Calculated properties

HISS run on Al-site Zn near the a-Al2O3/a-InGaZn4O7 interface, a-InGaZn4O7 side, 0.4 Å from interface 1, site with 5 O nearest neighbors (remark: one site in one model; the same calculation in HSE06 missed its lab check) finished: thermodynamic transition level ε(0/-1) relative to the valence band maximum of amorphous InGaZn4O7 = 1.05 eV
TASK run on interstitial H near the interface of amorphous HfO2 on amorphous InGaZn4O7, 0.7 Å into the amorphous HfO2 from interface 2, bonded to 1 O at charge +1, bonded to 1 In + 1 Zn at charge -1 (remark: one site in one model; one charge is only metastable; its depth differs with its charge; the same calculation in HSE06 missed its lab check) finished: thermodynamic transition level ε(+1/-1) relative to the valence band maximum of amorphous InGaZn4O7 = 2.76 eV